Computed values

| Formula | Symmetry | Method | Average volume per atom [Å^3/atom] |
|---|---|---|---|
| ReTaO<sub>6</sub> | P1 | r²SCAN | 13.6 |